Calculated properties

- intermetallic TaPtAl (F-43m, #216), on the lattice of TaPtGa: hybrid DFT (HSE06) theoretical minimum direct band gap 1.210 eV